Calculated properties

Crystal, Symmetry, System, Method, Remark, Result
pristine RuAl(110), -, "In atom (in ClIn; bonded to Cl, and to 2 Ru of the surface) of reacted InCl3 (split into ClIn (on Ru) and 2 × Cl (on Al and Ru)), areal coverage of 1.00 per square nanometer", r2SCAN ΔSCF on r2SCAN+rVV10 geometries, not checked against measurements; other products may be lower, "core-level In 3d5/2 binding-energy shift (relative to In bonded to 3 Cl in gaseous InCl3, after adding the adsorbate-free surface's work function) -4.75 eV; initial-state part of the In 3d5/2 shift (relative to In bonded to 3 Cl in gaseous InCl3, after adding the adsorbate-free surface's work function) -1.52 eV; final-state (screening) part of the In 3d5/2 shift (relative to In bonded to 3 Cl in gaseous InCl3, after adding the adsorbate-free surface's work function) -3.23 eV"
InGaZnO4, P2/m, "W on In's site next to a vacancy of In, Ga and Zn ordered in rows, charge 0, on the In site with 6 O at 2.15 to 2.21 Å and the In site with 6 O at 2.17 to 2.23 Å, atom: O with 1 W at 1.83 Å, 1 Ga at 2.07 Å and 1 In at 2.43 Å, 1.8 Å from the defect", DFT (r2SCAN), -, Bader charge of O (ground state) -1.11 e; change in the Bader charge of O (from the perfect crystal) 0.19 e
non-crystalline HfO2 carrying 6.7 fluorine atoms per nm² of surface, -, "surface Hf atom (bonded to 5 O and F, and to N of the adsorbate; 3.3 Å below the adsorbate-free surface's top heavy atom) beside intact adsorbed pyridine, areal coverage of 0.84 per square nanometer", r2SCAN+rVV10, "one small patch, and a learned potential made the glass; the surface is metastable, as it has a lower form", shortest bond length Hf-O 2.00 Å; longest bond length Hf-O 2.62 Å; bond length Hf-F 2.11 Å; bond length Hf-N (to the adsorbate) 2.46 Å
adsorbate-free Mo(110) surface, -, "ordered monolayer of the carboxylic acid C12H24O3 (R-COOH → RCOO* + ½ H2, R = 11-hydroxyundecyl), areal density 4.09 nm⁻², 2-molecule supercell", BEEF-vdW on rev-vdW-DF2 geometries, not checked against measurements, work function of the uncoated surface 4.80 eV
Si3N4 on polar-face Al0.25Ga0.75N, -, N atom (bonded to 1 H at 1.01 Å and 2 Si at 1.68 to 1.72 Å; 3.6 Å from the defect's centre; 3.2 Å into the amorphous Si3N4 from the interface at the metal face (0001) of Al0.25Ga0.75N) at an N vacancy (charge +1; 3.4 Å into the amorphous Si3N4 from the interface at the metal face (0001) of Al0.25Ga0.75N) in a stack, PBEsol ΔSCF on HSE06 geometries, atoms' shifts narrowly missed their lab check; one small model of the interface; includes this model's interface dipole, core-level N 1s binding-energy shift (relative to the mean line inside the Al0.25Ga0.75N without the defect) 0.47 eV; initial-state part of the N 1s shift (relative to the mean line inside the Al0.25Ga0.75N without the defect) -0.55 eV; final-state (screening) part of the N 1s shift (relative to the mean line inside the Al0.25Ga0.75N without the defect) 1.02 eV
"samarium-doped HfO2, monoclinic P21/c polymorph, 12.5% cation-site substitution, 3.12% of O sites vacant as compensation", -, "fully relaxed, single Hf28Sm4O62 SQS", DFT (PBEsol), not checked against measurements, energy relative to the polar Pca21 phase -28.0 meV per formula unit
SiH3Cl(a) → SiH3(a) + Cl(a) on the Cu(111) facet, -, -, harmonic transition-state theory on RPBE//rev-vdW-DF2, "the reactant is unbound in this method, so this means little", log10 of the forward rate constant in s⁻¹ (200 °C) 7.6; log10 of the forward rate constant in s⁻¹ (300 °C) 8.4; log10 of the forward rate constant in s⁻¹ (400 °C) 9.0
GaN(0001) with an overlayer of Al2O3, -, Al atom (bonded to 4 O at 1.69 to 1.84 Å; 2.3 Å from the defect's centre; 1.8 Å into the amorphous Al2O3 from the interface at the Ga face (0001) of GaN) at an O vacancy (charge +2; 0.8 Å into the amorphous Al2O3 from the interface at the Ga face (0001) of GaN) in a stack, PBEsol ΔSCF on HSE06 geometries, atoms' shifts narrowly missed their lab check; one small model of the interface; the glass has partly ordered; includes a wider rearrangement of the stack; the frozen core made Al's shifts 12% off in test molecules, core-level Al 2p binding-energy shift (relative to the mean line inside the amorphous Al2O3 without the defect) 0.26 eV; initial-state part of the Al 2p shift (relative to the mean line inside the amorphous Al2O3 without the defect) 0.37 eV; final-state (screening) part of the Al 2p shift (relative to the mean line inside the amorphous Al2O3 without the defect) -0.11 eV
MoSi2, I4/mmm, Pt_{i} migration, optB86b-vdW on r2SCAN geometries, not checked against measurements; may not be converged with the cell's size, solution energy at the highest saddle (against bulk Pt) 6.76 eV
amorphous TiO2 with 4.1 OH per 100 Å² of surface, -, "reaction O-[C3H9Si]* + MoO2Cl2 → O-MoOCl2(O[C3H9Si])* at a full inhibitor layer of (dimethylamino)trimethylsilane (bound by SiMe3(NMe2) + H* → SiC3H9* + C2H7N; 3.4 per nm²), supercell area 1.46 nm², p_gas = 10 Pa", transition-state theory on HSE06-D3(BJ)//r2SCAN+rVV10, not checked against measurements; one patch of a glass that a learned potential made; with estimated vibrations, "Arrhenius activation energy of the reaction from the adsorbed state (400 °C) 1.32 eV; log10 of the rate constant of the reaction from the adsorbed state in s⁻¹ (400 °C) 1.8; log10 of the reverse rate constant in s⁻¹ (400 °C) 2.5; log10 of the forward rate per site in s⁻¹, ignoring the reverse reaction (400 °C) -7.0"
bare W(110), -, "reaction HfCpCl3 → C5H4Cl3Hf* + H* (by C-H scission; HfCpCl3 = trichloro(cyclopentadienyl)hafnium), 1.13 nm² cell, gas at 10 Pa", transition-state theory on optB88-vdW//r2SCAN+rVV10, r2SCAN+rVV10 missed its lab check on sticking probabilities; a lower path may exist; with estimated vibrations, log10 of the reverse rate constant in s⁻¹ (250 °C) 2.3; log10 of the reaction probability per collision (250 °C) 0.0
Ta(CH3)2* → Ta(CH3)* + CH3* on the N-terminated ε-TaN(10-11) surface, -, -, harmonic transition-state theory on rev-vdW-DF2, this method missed its lab check on barriers, "log10 of the forward rate constant in s⁻¹ (200 °C) 6.4; log10 of the forward rate constant in s⁻¹ (300 °C) 7.6; log10 of the forward rate constant in s⁻¹ (400 °C) 8.5; log10 of the backward rate constant in s⁻¹ (300 °C, per site at unit coverages) 7.5"
"TiCl4 adsorbed on fluorinated bixbyite Y2O3(111), with 3.1 bridging F per nm²", -, "coverage 0.52 per nm², intact", r2SCAN+rVV10, "partly dissociated, with a bond stretched by over 18%; a bond of the surface opens", shortest bond from adsorbate Cl to surface Y 2.73 Å; shortest bond from adsorbate Ti to surface O 1.78 Å; largest change in Ti-Cl bond length on adsorption 0.448 Å
zinc blende AlP, F-43m, "O interstitial, electrically neutral", DFT (r2SCAN), "rough, as an atom is too loosely held to be harmonic; its structure depends on the supercell's size", on-site force constant of O (softest direction) 0.6 eV/Å²; on-site force constant of O (intermediate direction) 1.4 eV/Å²; on-site force constant of O (stiffest direction) 59.5 eV/Å²
gaseous Ta(NEt2)2, -, name: bis(diethylamido)tantalum, ωB97X-D3(BJ), -, zero-point energy 7.589 eV
a-In–Ga–Zn–O with cation ratio In:Ga:Zn = 1:3:2, -, "O atom (neighbours Ga at 1.81 Å (which has 3 O), Ga at 1.90 Å (4 O), Zn at 2.09 Å (4 O); 2.7 Å from the defect) at an O vacancy (charge +2; the missing O was bonded to 2 Ga and 1 Zn; nearest metals Ga at 2.3 Å, Zn at 2.7 Å, Ga at 3.2 Å, Ga at 3.4 Å and Zn at 3.5 Å), smeared by 1 eV, energy axis anchored to the peak position measured for ZnO", r2SCAN with a full core hole, such values missed their lab check; a learned potential made the glass, onset of the O K-edge absorption (where the cross-section reaches 0.25 Mb) 531.46 eV; centroid of the O K-edge absorption (over 528 to 548 eV) 538.24 eV; peak energy of the O K-edge absorption (1st of 3 peaks) 535.3 eV; peak energy of the O K-edge absorption (2nd of 3 peaks) 537.2 eV; peak energy of the O K-edge absorption (3rd of 3 peaks) 545.1 eV
decomposition of adsorbed BC to B and C adatoms on the Ir(111) facet, -, -, r2SCAN+rVV10//rev-vdW-DF2, not checked against measurements, reaction energy (each species adsorbed separately) -0.47 eV
a-In–Ga–Zn–O with cation ratio In:Ga:Zn = 2:1:2, -, "Zn atom (bonded to 4 O; 3.07 Å from the defect) at an O vacancy holding one H (charge -1; as H on metal; the missing O was bonded to 2 In, 1 Ga and 1 Zn; nearest metals Zn at 1.9 Å, In at 2.0 Å, In at 2.5 Å, Ga at 2.6 Å and Zn at 3.2 Å)", HSE06 on r2SCAN geometries, "such values missed their lab check; a learned potential made the glass; metals trap two of the electrons, and in HSE06 such forms are almost never as stable as charge +1; the sign means little, as η is near 1", quadrupole coupling C_Q of ⁶⁷Zn 18.3 MHz
SiHOH(a) → SiOH(a) + H(a) on the Ru(0001) facet, -, -, optB88-vdW//rev-vdW-DF2, not checked against measurements; a bond is so stretched that an adsorbate may be little more than its pieces, reaction energy (each species adsorbed separately) -0.16 eV
a-In–Ga–Zn–O with cation ratio In:Ga:Zn = 2:1:1, -, "O atom (bonded to 2 In and 1 Ga; 3.74 Å from the defect) at an O vacancy (charge 0; the missing O was bonded to 4 In; nearest metals In at 1.7 Å, In at 1.9 Å, In at 2.4 Å, In at 2.7 Å and In at 3.6 Å)", DFT (r2SCAN), not checked against measurements; a learned potential made the glass; with the core hole its sign may differ, initial-state O 1s binding-energy shift (relative to its element's mean in the defect-free film) -0.08 eV; initial-state O 1s binding-energy shift (relative to the same atom without the defect) 0.22 eV
anatase TiO2 with 1 Mg for Ti and 2 Ta for Ti in 16 formula units, -, "lowest arrangement found, stress-free, space group P-4m2, the ideal anatase cell's axes a ≤ b", DFT (LDA), the same calculation in r2SCAN+rVV10 missed its lab check, soft-mode frequency along a 250 cm-1; soft-mode frequency along b 250 cm-1; soft-mode frequency along c 329 cm-1; soft-mode share of the ionic permittivity along a 0.45; soft-mode share of the ionic permittivity along b 0.45; soft-mode share of the ionic permittivity along c 0.40
TiSi2, Fddd, "Si on Ti's site at the stacking fault on (001), with a shift of 1/4[110], axes b < a < c", PBEsol on r2SCAN geometries, not checked against measurements; a lower structure may be missing, "segregation energy (on the site nearest the fault plane, negative if bound) -0.282 eV"
interstitial B at the metastable form of the coincidence interface of RuAl(110) with O-terminated α-quartz SiO2(0001), -, "one solute atom per 1.26 nm², matched at 10:6 surface cells, rotated by 0°, SiO2 strained by 1.1% and -1%", RPBE, "not checked against measurements; an idealized interface, with no sites tried inside the SiO2; the partner has distorted; the clean interface may be only metastable; the host has moments that may be an artifact; the interface was relaxed in a higher electronic state", segregation energy from an interstitial site in bulk RuAl (negative if bound) (most stable site) -1.40 eV
Cl-covered Si(001)-2×1 with rebonded SB steps, -, "reaction SiH3(g) + Cl* → SiH3Cl(g) (abstraction by a radical) at a surface Si atom that is rebonded to a step, 4.73 nm² cell", r2SCAN+rVV10, an electron probably moves on adsorption; the surface has already gained unpaired spins, zero-point correction to the activation barrier (from the adsorbed state) -0.03 eV; zero-point correction to the adsorption energy before reaction 0.15 eV
"tetragonal (P42/nmc) HfO2 with Zr on 25% of the cation sites, with the dopants filling adjacent cation planes in turn, normal to the polar phase's c axis", -, "stress-free, Hf24Zr8O64 cell", HSE06 on r2SCAN+rVV10 geometries, the same calculation in r2SCAN+rVV10 missed its lab check, energy relative to the polar Pca21 phase 66.1 meV per formula unit
dissociation of adsorbed MoOCl into adsorbed MoCl and O on Mo/N-terminated β-Mo2N(001), -, -, optB88-vdW//rev-vdW-DF2, the same calculation in rev-vdW-DF2 missed its lab check, activation barrier from the adsorbed reactant 1.72 eV
wurtzite AlN, P63mc, Zn on Al's site, DD-RSH-CAM, a lower state may be missing; a further charge may be stable; this method missed its lab check, highest stable charge 1 e; lowest stable charge -1 e
pristine TiC(100), -, "reaction MoO2Cl2 → MoOCl2* + O*, 1.21 nm² surface unit cell", r2SCAN+rVV10, -, Bader charge of the reacting Ti atom at the transition state 1.79 e; Bader charge of the reacting C atom at the transition state -0.63 e; Bader charge of the reacting Mo atom at the transition state 1.94 e; Bader charge of the reacting O atom at the transition state -1.15 e
theta-Al2O3, -, "vacancy–F complex (V_{O}–F_{O}), global-minimum configuration found for each charge state", DFT (r2SCAN), not checked against measurements, relaxation volume (charge 0) 1.1 Å³
bixbyite In2O3, Ia-3, "vacancy–F complex (V_{In}–F_{O}), charge -1, spin 1/2, on the In site with 6 O at a mean 2.19 Å, about C1 symmetry, nucleus: In with 6 O at 2.13 to 2.26 Å, 4.76 Å from the atom with the most spin", PBEsol on HSE06 geometries, this charge is never the stable one; the isotropic part lacks core polarization, isotropic ¹¹⁵In hyperfine coupling a -46.2 MHz; axial ¹¹⁵In hyperfine coupling b (A∥ = a + 2b) 2.68 MHz
an isolated pair of neutral Ga and Zr atoms, -, "lowest electronic state found, spin-unrestricted", scalar-relativistic MP2, unlike r2SCAN's, net number of unpaired spins (1 Å apart) 1
amorphous SiO2 with 4.1 Si-CH3 groups/nm², -, "surface Si atom (bonded to 3 O, and to O of the adsorbate; 2.0 Å below the adsorbate-free surface's top heavy atom) beside reacted HCOOH (turned into C2H5O2 (with CH3 from the slab, on Si)), areal coverage of 0.69 per square nanometer", r2SCAN+rVV10, "one small patch, and a learned potential made the glass; other products may be lower", shortest bond length Si-O 1.61 Å; longest bond length Si-O 1.64 Å; bond length Si-O (to the adsorbate) 1.63 Å